DFT results

Mg_i in amorphous W2N, largest-void insertion with ionic relaxation, mean of the per-site values by RPBE on r²SCAN geometries (remark: the same calculation in r2SCAN missed its lab check; a learned potential made the glass; the glass settled further at some sites; single hops understate the barrier to diffusion) → lowest barrier for a single hop 1.62 eV, solution energy at the saddle point of the lowest-barrier hop, relative to bulk Mg 1.58 eV
Ge_i in amorphous Ti37Al27C36, largest-void insertion with ionic relaxation, mean of the per-site values by RPBE on r²SCAN geometries (remark: the same calculation in r2SCAN missed its lab check; a learned potential made the glass; other atoms move most in some hops; single hops understate the barrier to diffusion) → lowest barrier for a single hop 0.87 eV, solution energy at the saddle point of the lowest-barrier hop, relative to bulk Ge 1.40 eV
Re_i in amorphous W2N, largest-void insertion with ionic relaxation, mean of the per-site values by r2SCAN meta-GGA (remark: this method missed its lab check; a learned potential made the glass; the glass settled further at some sites; single hops understate the barrier to diffusion) → lowest barrier for a single hop 1.93 eV, solution energy at the saddle point of the lowest-barrier hop, relative to bulk Re 2.87 eV
Cu_i in amorphous Ni50Zr50, largest-void insertion with ionic relaxation, mean of the per-site values by PBEsol on r²SCAN geometries (remark: the same calculation in r2SCAN missed its lab check; a learned potential made the glass; single hops understate the barrier to diffusion) → lowest barrier for a single hop 0.71 eV
an extra W atom in amorphous Ni60Nb40, relaxed from the largest voids, mean over sites by PBEsol on r²SCAN geometries (remark: the same calculation in r2SCAN missed its lab check; a learned potential made the glass; other atoms move most in some hops; single hops understate the barrier to diffusion) → lowest barrier for a single hop 1.67 eV
an extra Mo atom in amorphous W36Si14N50, relaxed from the largest voids, mean over sites by r2SCAN meta-GGA (remark: this method missed its lab check; a learned potential made the glass; the electronic state varies in some hops; the glass settled further at some sites; single hops understate the barrier to diffusion) → lowest barrier for a single hop 1.44 eV, solution energy at the saddle point of the lowest-barrier hop, relative to bulk Mo 1.76 eV
an extra Ag atom in amorphous Cu50Ta50, relaxed from the largest voids, mean over sites by PBEsol on r²SCAN geometries (remark: the same calculation in r2SCAN missed its lab check; a learned potential made the glass; single hops understate the barrier to diffusion) → lowest barrier for a single hop 1.27 eV
an extra Ag atom in amorphous Ti37Al27C36, relaxed from the largest voids, mean over sites by PBEsol on r²SCAN geometries (remark: the same calculation in r2SCAN missed its lab check; a learned potential made the glass; the glass settled further at some sites; single hops understate the barrier to diffusion) → lowest barrier for a single hop 0.85 eV, solution energy at the saddle point of the lowest-barrier hop, relative to bulk Ag 1.42 eV